Computed values

WMoTe4, two-dimensional (2D) nanosheet, strained -1.6% along both in-plane axes
functional: HSE06
IP: 5.04 eV

GeSSe, two-dimensional (2D) nanosheet, -2.4% in-plane uniaxial strain perpendicular to the shortest lattice vector
functional: HSE06
remark: doubtful
IP: 5.93 eV

MoSSe, two-dimensional (2D) nanosheet
functional: PBE0@PBE
remark: doubtful
IP: 5.75 eV

SnGeS2, two-dimensional (2D) nanosheet, -0.75% in-plane uniaxial strain perpendicular to the shortest lattice vector
functional: HSE06@PBE
IP: 5.07 eV

Bi3InSeSTe4, two-dimensional (2D) nanosheet
functional: LDA
remark: doubtful
IP: 5.41 eV

InGe2SbS5, two-dimensional (2D) nanosheet, strained +2.4% along both in-plane axes
functional: r²SCAN
remark: doubtful
IP: 5.79 eV

PtSSe, sheet
functional: PBE
remark: doubtful
IP: 5.53 eV

PbSeO3, sheet
functional: PBE
IP: 5.58 eV

BSb, two-dimensional (2D) nanosheet
functional: r²SCAN
IP: 4.66 eV

CrSBr, two-dimensional (2D) nanosheet, -2.4% in-plane uniaxial strain perpendicular to the shortest lattice vector
functional: WC
IP: 5.86 eV

AgCrP2Se6, two-dimensional (2D) nanosheet, +1.2% in-plane uniaxial strain perpendicular to the shortest lattice vector
functional: HSE06
IP: 6.08 eV

Sb2SeTe2, sheet
functional: HSEsol
IP: 5.20 eV

Al2InGaTeSe3, two-dimensional (2D) nanosheet
functional: LDA
remark: doubtful
IP: 5.95 eV

WMoSe4, sheet, +1% biaxial strain in its plane
functional: PBE0@PBE
IP: 5.83 eV

In5GaTe4Se2, two-dimensional (2D) nanosheet, strained +3% along both in-plane axes
functional: PBE
IP: 5.41 eV

MgZnBr4, two-dimensional (2D) nanosheet
functional: LDA
IP: 7.22 eV

Sc2Sb2S3Te3, sheet
functional: PBE
IP: 5.01 eV

GeBi2Te4, sheet
functional: HSE06
remark: doubtful
IP: 4.77 eV

Bi2S3, two-dimensional (2D) nanosheet
functional: LDA
IP: 6.50 eV

Hf3SnS8, two-dimensional (2D) nanosheet
functional: WC
IP: 6.55 eV

HfSe2, two-dimensional (2D) nanosheet
functional: PBEsol
IP: 5.56 eV

ZrSSe, two-dimensional (2D) nanosheet, strained -0.8% along both in-plane axes
functional: HSE06@PBE
IP: 6.12 eV

InS, two-dimensional (2D) nanosheet, +1.5% in-plane uniaxial strain perpendicular to the shortest lattice vector
functional: HSE06@PBE
IP: 6.87 eV

Sb2Se2Te, two-dimensional (2D) nanosheet
functional: PBEsol
remark: doubtful
IP: 4.98 eV